HfO2 (amorphous, 6.7 surface OH per nm²), surface Hf atom (bonded to 6 O, and to Cl of the adsorbate; 3.1 Å below the adsorbate-free surface's top heavy atom) beside intact adsorbed InCl3, coverage 0.84 × 10¹⁴ cm⁻² by r2SCAN ΔSCF on r2SCAN+rVV10 geometries (remark: its lab check passed, but had no case like this; one small patch, and a learned potential made the glass; its calibration, in a metal, may not carry over; less sure for a transition metal in a compound) → binding energy E_b of the hafnium 4f7/2 level with respect to the vacuum level of the surface without adsorbates (calibrated to one measured line) 21.18 eV
β-Ga2O3 in C2/m, Sb on Ga's site, charge +1, spin 1/2, on the Ga site with 6 O at a mean 2.00 Å, about Cs symmetry, nucleus: O with 3 Ga at 1.89 to 2.12 Å and 1 Sb at 2.17 Å, 2.17 Å from the atom with the most spin, mean of 2 alike by DFT-HSE06 (remark: this charge is never the stable one) → ¹⁷O principal hyperfine coupling constant (smallest in magnitude) -84.4 MHz, intermediate-magnitude principal value of the ¹⁷O hyperfine tensor -84.5 MHz, ¹⁷O HFC principal value A_ii (greatest in magnitude) -127 MHz, core-polarization contribution to the ¹⁷O isotropic hyperfine coupling constant 10.3 MHz
(11-21) symmetric tilt boundary of hcp ruthenium with tilt axis [1-100], tension ⊥ GB, T = 0 K, fixed lateral cell, 40-site bicrystal, min. width 4.7 Å, GB–GB distance 13 Å, E_cut 450 eV, ε vs. clean bicrystal length, tension > 0 by DFT-PBEsol → normal stress σ at a strain of 0% 0.1 GPa, normal stress σ at a strain of 3% 15.5 GPa, normal stress σ at a strain of 6% 26.9 GPa, normal stress σ at a strain of 9% 34.6 GPa, normal stress σ at a strain of 12% 38.1 GPa, normal stress σ at a strain of 12.75% 38.0 GPa
In-Ga-Zn oxide (amorphous, 4:1:1 metal atomic ratio), O atom (bonded to 2 In and 1 Ga; 2.45 Å from the defect) at interstitial H (charge -1; as H on metal; nearest metals Ga at 1.6 Å, Zn at 1.8 Å, In at 2.5 Å, Zn at 2.7 Å and Ga at 3.1 Å) by HSE06 on r2SCAN geometries (remark: such values missed their lab check; a learned potential made the glass; usually not the lowest form at this charge; includes a lasting rearrangement of the glass) → C_Q(¹⁷O) 5.31 MHz
sapphire (Al2O3), interstitial C (C_i), at the global minimum of its migration energy profile by DFT-HSE06 (remark: depends on the cell's size; a rival form or path lies close; not checked against measurements) → V_rel (q = +4, E_F = VBM) 13.4 Å3, ΔV_rel (q = +4, E_F = E_C) 46.3 Å3
In-Ga-Zn oxide (amorphous, 5:1:6 metal atomic ratio), O atom (bonded to 1 In and 3 Zn; 2.73 Å from the defect) at an O vacancy (charge +2; the missing O was bonded to 4 Zn; nearest metals Zn at 2.5 Å, Zn at 2.6 Å, Zn at 2.6 Å, Zn at 2.9 Å and Zn at 3.0 Å) by HSE06 on r2SCAN geometries (remark: such values missed their lab check; a learned potential made the glass; the sign means little, as η is near 1) → C_Q(¹⁷O) -2.70 MHz
monoclinic ZrO2 in P21/c, Ge-N pair (GeZr–NO), ground-state structure at each charge state q by DFT-HSE06 (remark: not checked against measurements) → V_rel (q = +3, E_F = VBM) 2.5 Å3, ΔV_rel (q = +3, E_F = E_C) 0.8 Å3, linear strain dependence of the formation energy under in-plane biaxial tension on (001), defect charge +3, Fermi level pinned at the valence band edge -43 meV/%, strain sensitivity of the charged-state formation energy at the VBM, q = +3, uniaxial tensile stress along [100], signed per unit tensile strain -12 meV/%
amorphous InGaZnO4 of low density (5.53 g/cm³), O atom (bonded to 1 In, 1 Ga and 1 Zn; 3.07 Å from the defect) at interstitial H (charge +1; as a hydroxyl; nearest metals Ga at 2.3 Å, Zn at 2.3 Å, Zn at 2.7 Å, Ga at 2.8 Å and In at 3.0 Å) by LAK on r2SCAN geometries (remark: such values missed their lab check; a learned potential made the glass) → C_Q(¹⁷O) 5.13 MHz